Simulation summary

[rev-vdW-DF2] RhCp(CO)2 adsorbed on Rh(211) precovered with 1.7 (Cp) per nm², 1.78 nm² cell (remark: this method missed its lab check on clean surfaces; the layer rearranges into a higher form than its reference, and a lower one may exist; an adsorbate's ring lies on the surface, and has nearly left its metal; a bond is so stretched that an adsorbate may be little more than its pieces; it may split as it lands; the search may have missed a lower arrangement of the layer): change in adsorption energy from the clean surface (positive if weaker) = 0.63 eV
[optB88-vdW//rev-vdW-DF2] COOH adsorbate on Ir(111) precovered with ethylcyclopentadienyl at an areal density of 1.2 nm⁻², 1.61 nm² surface supercell (remark: the same calculation in rev-vdW-DF2 missed its lab check on clean surfaces; the clean surface's cell may differ in width): change in adsorption energy from the clean surface (positive if weaker) = -0.12 eV
[RPBE//rev-vdW-DF2] Ru(Me-amd)2(CO)2 adsorbed on Ru(10-15) precovered with 5.9 O per nm², 1.69 nm² cell, Me-amd: N,N'-dimethylacetamidinate (remark: the same calculation in rev-vdW-DF2 missed its lab check on clean surfaces; the layer rearranges into a higher form than its reference, and a lower one may exist; an adsorbed state may be short-lived; the search may have missed a lower arrangement of the layer; it binds differently on the clean surface): change in adsorption energy from the clean surface (positive if weaker) = 2.29 eV
[optB88-vdW//rev-vdW-DF2] SiH3N(CH3)2 on Ni/Si-terminated NiSi(111) in the presence of preadsorbed chlorine (6.9 × 10¹⁴ atoms/cm²), 1.16 nm² surface supercell (remark: the same calculation in rev-vdW-DF2 missed its lab check on clean surfaces; an adsorbed state may be short-lived; it may split as it lands): change in adsorption energy from the clean surface (positive if weaker) = 0.43 eV
[rev-vdW-DF2] CH3/Mo(321) with 1.2 preadsorbed C6H5C2H5 per nm², 1.67 nm² cell, PhEt: ethylbenzene (remark: this method missed its lab check on clean surfaces; the clean surface's cell may differ in width): change in adsorption energy from the clean surface (positive if weaker) = 0.02 eV
[r2SCAN+rVV10//rev-vdW-DF2] Si3H8 on the Si-terminated (10-12) surface of TaSi2 precovered with 7.9 Cl/nm², 1.53 nm² surface supercell (remark: the same calculation in rev-vdW-DF2 missed its lab check on clean surfaces; the surface itself rearranges; the layer rearranges into a lower form than its reference; an adsorbed state may be short-lived; it may split as it lands; may include a further rebuilding of the surface; the clean surface was searched harder than the layer; it binds differently on the clean surface): change in adsorption energy from the clean surface (positive if weaker) = 0.83 eV
[rev-vdW-DF2] H2 on Al/Rh-terminated RhAl(110) in the presence of preadsorbed chlorine (6.9 × 10¹⁴ atoms/cm²), 1.01 nm² surface supercell (remark: this method missed its lab check on clean surfaces; it may split as it lands): change in adsorption energy from the clean surface (positive if weaker) = 0.19 eV
[r2SCAN+rVV10//rev-vdW-DF2] NbCl5 adsorbed on silicon-terminated NbSi2(10-12) after deposition of 13.7 at./nm² of silicon, 1.53 nm² surface supercell (remark: the same calculation in rev-vdW-DF2 missed its lab check on clean surfaces; a ligand has nearly left the adsorbed molecule; it may split as it lands; the layer has a lower arrangement that the search missed; the clean surface was searched harder than the layer): change in adsorption energy from the clean surface (positive if weaker) = 0.95 eV
[RPBE//rev-vdW-DF2] AlH3(N(CH3)3) adsorbed on Al-terminated Al3Ta(110) precovered with 5.7 I per nm², 1.4 nm² surface supercell (remark: the same calculation in rev-vdW-DF2 missed its lab check on clean surfaces; the layer rearranges into a higher form than its reference, and a lower one may exist; an adsorbed state may be short-lived; it binds differently on the clean surface): change in adsorption energy from the clean surface (positive if weaker) = 0.48 eV
[RPBE//rev-vdW-DF2] atomic H adsorbed on Al/Sc-terminated Al3Sc(111) precovered with 2.5 acac per nm², 2.03 nm² cell, acac: acetylacetonate (remark: the same calculation in rev-vdW-DF2 missed its lab check on clean surfaces; the clean surface's cell may differ in width): change in adsorption energy from the clean surface (positive if weaker) = 0.14 eV
[r2SCAN+rVV10//rev-vdW-DF2] AlH3(N(CH3)3) adsorbed on Al-terminated γ-TiAl(110) precovered with 6.6 I per nm², 1.37 nm² surface supercell (remark: the same calculation in rev-vdW-DF2 missed its lab check on clean surfaces; the layer rearranges into a higher form than its reference, and a lower one may exist; it may split as it lands; may include a further rebuilding of the surface; the slab's lower magnetic state isn't used; it binds differently on the clean surface): change in adsorption energy from the clean surface (positive if weaker) = 0.83 eV
[RPBE//rev-vdW-DF2] SiH2Cl2 adsorbed on Si-terminated CoSi2(111) precovered with 2.7 Me-amd per nm², 1.49 nm² cell, Me-amd: N,N'-dimethylacetamidinate (remark: the same calculation in rev-vdW-DF2 missed its lab check on clean surfaces; the layer has a lower arrangement that the search missed; the clean surface's cell may differ in width): change in adsorption energy from the clean surface (positive if weaker) = 0.19 eV
[optB88-vdW//rev-vdW-DF2] SiH3N(CH3)2 adsorbed on Ru/Si-terminated CsCl-type RuSi(110) precovered with 3.1 PF3 per nm², 0.97 nm² surface supercell (remark: the same calculation in rev-vdW-DF2 missed its lab check on clean surfaces; it may split as it lands): change in adsorption energy from the clean surface (positive if weaker) = 0.47 eV
[optB88-vdW//rev-vdW-DF2] Si3H8 adsorbed on Si-terminated IrSi(011) (b < a < c) precovered with 7.6 Si nm⁻², 1.57 nm² surface supercell (remark: the same calculation in rev-vdW-DF2 missed its lab check on clean surfaces; an adsorbed state may be short-lived; it may split as it lands; it binds differently on the clean surface): change in adsorption energy from the clean surface (positive if weaker) = -0.05 eV
[RPBE//rev-vdW-DF2] Ru(tmm)(CO)3 adsorbed on Al-terminated RuAl(100) precovered with 1.9 tmm per nm², 1.61 nm² cell, tmm: trimethylenemethane (remark: the same calculation in rev-vdW-DF2 missed its lab check on clean surfaces; it binds differently on the clean surface): change in adsorption energy from the clean surface (positive if weaker) = 0.87 eV
[RPBE//rev-vdW-DF2] adsorbed Al(CH3)2Cl on Me-amd-precovered (3.0 nm⁻²) Al/Ni-terminated NiAl(110), 1.64 nm² cell, Me-amd: N,N'-dimethylacetamidinate (remark: the same calculation in rev-vdW-DF2 missed its lab check on clean surfaces; the clean surface's cell may differ in width; it binds differently on the clean surface): change in adsorption energy from the clean surface (positive if weaker) = 0.57 eV